First-principles data

gas-phase reaction e + SeO2 → SeO + O⁺ + 2e by r2SCAN-D4//ωB97X-D3(BJ) (remark: not checked against measurements) => thermochemical threshold at 0 K 17.79 eV
gas-phase dissociative electron attachment e⁻ + SnEtCl3 → SnCl3⁻ + C2H5 by B2GP-PLYP-D3(BJ)//ωB97X-D3(BJ) (remark: not checked against measurements) => thermochemical threshold at 0 K -1.37 eV
the gas-phase dissociative electron attachment e⁻ + YOCl → YCl + O⁻ by B2GP-PLYP-D3(BJ)//ωB97X-D3(BJ) (remark: not checked against measurements) => thermochemical threshold at 0 K 5.21 eV
gas-phase dissociative ionization e⁻ + TeMe(SMe) → TeMe + SMe⁺ + 2 e⁻ by B2GP-PLYP-D3(BJ)//ωB97X-D3(BJ) (remark: not checked against measurements) => thermochemical threshold at 0 K 11.24 eV
the gas-phase dissociative ionization e⁻ + Ge(OAc)2 → Ge(OAc) + OAc⁺ (rearranged) + 2 e⁻ by B2GP-PLYP-D3(BJ)//ωB97X-D3(BJ) (remark: not checked against measurements) => thermochemical threshold at 0 K 11.78 eV
gas-phase dissociative ionization e⁻ + PhCOOH → C7H5O2 (SMILES [O]C(=O)c1ccccc1) + H⁺ + 2 e⁻, parent molecule: benzoic acid by PBE0-D3(BJ)//ωB97X-D3(BJ) => thermochemical threshold at 0 K 18.07 eV
dissociative electron ionisation of an isolated ZnH(CF3) molecule into ZnH⁺, neutral CF3 and 2 outgoing electrons by PBE0-D3(BJ)//ωB97X-D3(BJ) (remark: not checked against measurements) => thermochemical threshold at 0 K 10.88 eV
the gas-phase dissociative ionization e⁻ + IrCp → Ir⁺ + Cp + 2 e⁻ by PBE0-D3(BJ)//ωB97X-D3(BJ) (remark: not checked against measurements; includes a large, rough spin-orbit shift; a ground state's spin is unsure) => thermochemical threshold at 0 K 11.77 eV
electron-impact cracking of WF2 gas to WF⁺ + F + 2e⁻ by B2GP-PLYP-D3(BJ)//ωB97X-D3(BJ) (remark: not checked against measurements; a ground state's spin is unsure) => thermochemical threshold at 0 K 14.47 eV
dissociative electron capture by gaseous GeI2 to give GeI⁻ and atomic iodine by B2GP-PLYP-D3(BJ)//ωB97X-D3(BJ) (remark: not checked against measurements) => thermochemical threshold at 0 K 1.28 eV
gas-phase dissociative electron attachment e⁻ + SiCl(OMe) → Si(OMe)⁻ + Cl by CCSD(T)//ωB97X-D3(BJ) (remark: not checked against measurements) => thermochemical threshold at 0 K 4.16 eV
dissociative electron capture by gaseous ZnFI to give ZnI⁻ and atomic fluorine by CCSD(T)//ωB97X-D3(BJ) (remark: not checked against measurements) => thermochemical threshold at 0 K 2.88 eV
the gas-phase dissociative electron attachment e⁻ + SbF2Cl → SbF2⁻ + Cl by r2SCAN-D4//ωB97X-D3(BJ) (remark: not checked against measurements) => thermochemical threshold at 0 K 2.39 eV
the gas-phase dissociative electron attachment e⁻ + SnHI → SnI + H⁻ by PBE0-D3(BJ)//ωB97X-D3(BJ) (remark: not checked against measurements) => thermochemical threshold at 0 K 1.79 eV
gas-phase dissociative electron attachment e⁻ + Ta(NtBu)(NEt2) → Ta(NEt2) + NtBu⁻ by ωB97M-V//ωB97X-D3(BJ) (remark: not checked against measurements) => thermochemical threshold at 0 K 5.55 eV
gas-phase dissociative electron attachment e⁻ + LaCl3(OMe2) → LaCl2(OMe2)⁻ + Cl by r2SCAN-D4//ωB97X-D3(BJ) (remark: not checked against measurements) => thermochemical threshold at 0 K 4.84 eV